{"formula": "bare Nb(110)", "case": "ordered monolayer of the amine C4H11N (R-NH2 → RNH2*, R = butyl)", "xc": "r2SCAN+rVV10 on rev-vdW-DF2 geometries", "remark": "this kind of calculation missed its lab check", "optimal packing density among 3.72, 4.34 and 5.21 (lowest energy per molecule) [molecules/nm²]": 3.72}
{"formula": "bare (101̄0) surface of AlN", "case": "ordered monolayer of the thiol C6H5F9S (R-SH → RS* + H*, R = 1H,1H,2H,2H-perfluorohexyl, H* on a surface anion)", "xc": "optB88-vdW on rev-vdW-DF2 geometries", "remark": "this kind of calculation missed its lab check", "optimal packing density among 2.16, 2.59 and 3.24 (lowest energy per molecule) [molecules/nm²]": 2.16}
{"formula": "bare monoclinic WO3(001)", "case": "ordered monolayer of the carboxylic acid C7H5F9O2 (R-COOH → RCOO* + H*, R = 1H,1H,2H,2H-perfluorohexyl, H* on a surface anion)", "xc": "rev-vdW-DF2", "remark": "this kind of calculation missed its lab check; at one density or more, protons moved, so the layer isn't quite the equation's product", "most favorable packing density by energy per molecule (1.84 or 3.69) [molecules/nm²]": 3.69}
{"formula": "bare tetragonal SrTiO3(001), TiO2-ended", "case": "ordered monolayer of the phosphonic acid C10H6F17O3P (R-PO(OH)2 → RPO3H* + H*, R = 1H,1H,2H,2H-perfluorodecyl, H* on a surface anion)", "xc": "r2SCAN+rVV10 on rev-vdW-DF2 geometries", "remark": "this kind of calculation missed its lab check", "optimal packing density among 1.65, 2.2 and 3.3 (lowest energy per molecule) [molecules/nm²]": 1.65}
{"formula": "4H-SiC (0001) bearing a single OH on each uppermost Si atom", "case": "ordered monolayer of the silanetriol C2H8O3Si (O-H* + R-Si(OH)3 → O-Si(OH)2R* + H2O, R = ethyl)", "xc": "optB88-vdW on rev-vdW-DF2 geometries", "remark": "this kind of calculation missed its lab check; on the hexagonally stacked one of this polytype's two terraces; the silanes aren't cross-linked", "optimal packing density among 3.49, 4.07 and 4.88 (lowest energy per molecule) [molecules/nm²]": 3.49}
{"formula": "bare Ir(111)", "case": "ordered monolayer of the amine C8H19N (R-NH2 → RNH2*, R = octyl)", "xc": "rev-vdW-DF2", "remark": "this kind of calculation missed its lab check", "optimal packing density among 3.93, 4.49 and 5.24 (lowest energy per molecule) [molecules/nm²]": 3.93}
{"formula": "clean Pt(111) single-crystal surface", "case": "ordered monolayer of the sulfonic acid C10H5F17O3S (R-SO3H → RSO3* + ½ H2, R = 1H,1H,2H,2H-perfluorodecyl)", "xc": "BEEF-vdW on rev-vdW-DF2 geometries", "remark": "this kind of calculation missed its lab check; at one density or more, includes a rearrangement of the surface", "optimal packing density among 2.5, 3 and 3.75 (lowest energy per molecule) [molecules/nm²]": 2.50}
{"formula": "pristine (101̄0) surface of wurtzite ZnO", "case": "ordered monolayer of the thiol C11H22S (R-SH → RS* + H*, R = undec-10-enyl, H* on a surface anion)", "xc": "BEEF-vdW on rev-vdW-DF2 geometries", "remark": "this kind of calculation missed its lab check", "optimal packing density among 2.98, 3.98 and 4.47 (lowest energy per molecule) [molecules/nm²]": 2.98}
{"formula": "bare (110) surface of RuO₂", "case": "ordered monolayer of the carboxylic acid C5H10O2 (R-COOH → RCOO* + H*, R = butyl, H* on a surface anion)", "xc": "r2SCAN+rVV10 on rev-vdW-DF2 geometries", "remark": "this kind of calculation missed its lab check; r2SCAN+rVV10's magnetism here may be an artefact; at one density or more, not every molecule is bonded to the surface; at one density or more, protons moved, so the layer isn't quite the equation's product; at one density or more, without spin, though the layer may be magnetic", "optimal packing density among 2.55, 3.4 and 5.1 (lowest energy per molecule) [molecules/nm²]": 2.55}
{"formula": "theta-TaN(0001) terminated by Ta", "case": "ordered monolayer of the thiol C12H26S (R-SH → RS* + ½ H2, R = dodecyl)", "xc": "r2SCAN+rVV10 on rev-vdW-DF2 geometries", "remark": "this kind of calculation missed its lab check", "optimal packing density among 3.84, 4.48 and 5.38 (lowest energy per molecule) [molecules/nm²]": 3.84}
{"formula": "clean Re(0001) single-crystal surface", "case": "ordered monolayer of the thiol C6H6S (R-SH → RS* + ½ H2, R = phenyl)", "xc": "optB88-vdW on rev-vdW-DF2 geometries", "remark": "this kind of calculation missed its lab check; at one density or more, a ring has leant over, and binds through its carbons", "optimal packing density among 3.81, 4.36 and 5.08 (lowest energy per molecule) [molecules/nm²]": 3.81}
{"formula": "bare β-Mo₂N(001)", "case": "ordered monolayer of the amine C4H11N (R-NH2 → RNH2*, R = butyl)", "xc": "optB88-vdW on rev-vdW-DF2 geometries", "remark": "this kind of calculation missed its lab check; r2SCAN+rVV10's magnetism here may be an artefact", "most favorable packing density by energy per molecule (3.69 or 5.54) [molecules/nm²]": 3.69}
{"formula": "bare WC(0001), ending in W", "case": "ordered monolayer of the phosphonic acid C8H19O3P (R-PO(OH)2 → RPO3H* + ½ H2, R = octyl)", "xc": "rev-vdW-DF2", "remark": "this kind of calculation missed its lab check", "optimal packing density among 3.42, 3.9 and 4.55 (lowest energy per molecule) [molecules/nm²]": 4.55}
{"formula": "clean Rh(111) single-crystal surface", "case": "ordered monolayer of the alkyne C20H38 (R-C≡CH → RCC* + ½ H2, R = octadecyl)", "xc": "rev-vdW-DF2", "remark": "this kind of calculation missed its lab check", "optimal packing density among 4.02, 4.6 and 5.36 (lowest energy per molecule) [molecules/nm²]": 4.02}
{"formula": "clean Co(0001) single-crystal surface", "case": "ordered monolayer of the carboxylic acid C7H5F9O2 (R-COOH → RCOO* + ½ H2, R = 1H,1H,2H,2H-perfluorohexyl)", "xc": "r2SCAN+rVV10 on rev-vdW-DF2 geometries", "remark": "this kind of calculation missed its lab check", "optimal packing density among 2.72, 3.17 and 3.81 (lowest energy per molecule) [molecules/nm²]": 3.81}
{"formula": "clean Ta(110) single-crystal surface", "case": "ordered monolayer of the carboxylic acid C7H6O2 (R-COOH → RCOO* + ½ H2, R = phenyl)", "xc": "r2SCAN+rVV10 on rev-vdW-DF2 geometries", "remark": "this kind of calculation missed its lab check; at one density or more, a carboxylate has bent over, and binds through its carbon too", "optimal packing density among 3.72, 4.35 and 5.21 (lowest energy per molecule) [molecules/nm²]": 3.72}
{"formula": "bare hex-La₂O₃(0001)", "case": "ordered monolayer of the thiol C4H10S (R-SH → RS* + H*, R = butyl, H* on a surface anion)", "xc": "r2SCAN+rVV10 on rev-vdW-DF2 geometries", "remark": "this kind of calculation missed its lab check; at one density or more, includes a rearrangement of the surface", "optimal packing density among 2.99, 3.74 and 4.99 (lowest energy per molecule) [molecules/nm²]": 3.74}
{"formula": "H-terminated Si(111) (one H per surface Si atom)", "case": "ordered monolayer of the alkene C9H10 (Si-H* + R-CH=CH2 → Si-CH2CH2R*, R = benzyl)", "xc": "optB88-vdW on rev-vdW-DF2 geometries", "remark": "this kind of calculation missed its lab check", "optimal packing density among 3.13, 3.91 and 5.21 (lowest energy per molecule) [molecules/nm²]": 3.91}
{"formula": "clean Au(111) single-crystal surface", "case": "ordered monolayer of the phosphonic acid C6H6F9O3P (R-PO(OH)2 → RPO3H* + ½ H2, R = 1H,1H,2H,2H-perfluorohexyl)", "xc": "BEEF-vdW on rev-vdW-DF2 geometries", "remark": "this kind of calculation missed its lab check; without the herringbone reconstruction", "optimal packing density among 2.29, 2.75 and 3.43 (lowest energy per molecule) [molecules/nm²]": 2.75}
{"formula": "clean (101) facet of anatase-phase TiO₂", "case": "ordered monolayer of the phosphonic acid C11H23O3P (R-PO(OH)2 → RPO3H* + H*, R = undec-10-enyl, H* on a surface anion)", "xc": "r2SCAN+rVV10 on rev-vdW-DF2 geometries", "remark": "this kind of calculation missed its lab check; at one density or more, protons moved, so the layer isn't quite the equation's product", "optimal packing density among 2.58, 3.45 and 5.17 (lowest energy per molecule) [molecules/nm²]": 2.58}
{"formula": "clean Pd(111) single-crystal surface", "case": "ordered monolayer of the phosphonic acid C12H27O3P (R-PO(OH)2 → RPO3H* + ½ H2, R = dodecyl)", "xc": "BEEF-vdW on rev-vdW-DF2 geometries", "remark": "this kind of calculation missed its lab check; r2SCAN+rVV10's magnetism here may be an artefact; at one density or more, without spin, though the layer may be magnetic", "optimal packing density among 3.81, 4.36 and 5.09 (lowest energy per molecule) [molecules/nm²]": 3.81}
{"formula": "bare (110) surface of NiAl", "case": "ordered monolayer of the thiol C12H10S (R-SH → RS* + ½ H2, R = biphenyl-4-yl)", "xc": "rev-vdW-DF2", "remark": "this kind of calculation missed its lab check", "most favorable packing density by energy per molecule (3.46 or 4.33) [molecules/nm²]": 4.33}
{"formula": "bare Ni(111)", "case": "ordered monolayer of C6H6O (R-OH → RO* + ½ H2, R = phenyl)", "xc": "optB88-vdW on rev-vdW-DF2 geometries", "remark": "this kind of calculation missed its lab check; at one density or more, a ring has leant over, and binds through its carbons", "optimal packing density among 3.21, 3.85 and 4.81 (lowest energy per molecule) [molecules/nm²]": 3.85}
{"formula": "OH-terminated α-quartz SiO₂(0001) with 9.7 geminal OH groups per nm²", "case": "ordered monolayer of the aminosilane C10H16F9NSi (O-H* + R-SiMe2(NMe2) → O-SiMe2R* + HNMe2, R = 1H,1H,2H,2H-perfluorohexyl)", "xc": "BEEF-vdW on rev-vdW-DF2 geometries", "remark": "this kind of calculation missed its lab check", "optimal packing density among 1.95, 2.44 and 3.25 (lowest energy per molecule) [molecules/nm²]": 1.95}
{"formula": "clean W(110) single-crystal surface", "case": "ordered monolayer of the thiol C8H18S (R-SH → RS* + ½ H2, R = octyl)", "xc": "rev-vdW-DF2", "remark": "this kind of calculation missed its lab check", "optimal packing density among 3.54, 4.04 and 4.72 (lowest energy per molecule) [molecules/nm²]": 3.54}
{"formula": "bare RuAl(110)", "case": "ordered monolayer of the thiol C6HF5S (R-SH → RS* + ½ H2, R = pentafluorophenyl)", "xc": "r2SCAN+rVV10 on rev-vdW-DF2 geometries", "remark": "this kind of calculation missed its lab check; r2SCAN+rVV10's magnetism here may be an artefact; at one density or more, a packing with broken molecules is lower, so the layer may not last", "optimal packing density among 2.66, 3.19 and 3.99 (lowest energy per molecule) [molecules/nm²]": 2.66}
{"formula": "bare TiC(100)", "case": "ordered monolayer of the phosphonic acid C8H19O3P (R-PO(OH)2 → RPO3H* + ½ H2, R = octyl)", "xc": "optB88-vdW on rev-vdW-DF2 geometries", "remark": "this kind of calculation missed its lab check", "optimal packing density among 3.06, 3.57 and 4.29 (lowest energy per molecule) [molecules/nm²]": 3.57}
{"formula": "(001) face of bare monoclinic ZrO₂", "case": "ordered monolayer of the alcohol C8H18O (R-OH → RO* + H*, R = octyl, H* on a surface anion)", "xc": "rev-vdW-DF2", "remark": "this kind of calculation missed its lab check", "most favorable packing density by energy per molecule (2.48 or 3.73) [molecules/nm²]": 2.48}
{"formula": "adsorbate-free rutile-type SnO₂(110)", "case": "ordered monolayer of the carboxylic acid C5H10O2 (R-COOH → RCOO* + H*, R = butyl, H* on a surface anion)", "xc": "r2SCAN+rVV10 on rev-vdW-DF2 geometries", "remark": "this kind of calculation missed its lab check; sensitive to the slab's thickness; at one density or more, not every molecule is bonded to the surface; at one density or more, protons moved, so the layer isn't quite the equation's product", "optimal packing density among 2.33, 3.11 and 4.66 (lowest energy per molecule) [molecules/nm²]": 2.33}
{"formula": "clean Ru(0001) single-crystal surface", "case": "ordered monolayer of the phosphonic acid C6H6F9O3P (R-PO(OH)2 → RPO3H* + ½ H2, R = 1H,1H,2H,2H-perfluorohexyl)", "xc": "optB88-vdW on rev-vdW-DF2 geometries", "remark": "this kind of calculation missed its lab check", "optimal packing density among 2.27, 2.65 and 3.17 (lowest energy per molecule) [molecules/nm²]": 3.17}
{"formula": "bare (100) surface of TiN", "case": "ordered monolayer of the thiol C12H23F3S (R-SH → RS* + ½ H2, R = 12,12,12-trifluorododecyl)", "xc": "rev-vdW-DF2", "remark": "this kind of calculation missed its lab check", "optimal packing density among 3.2, 3.74 and 4.48 (lowest energy per molecule) [molecules/nm²]": 4.48}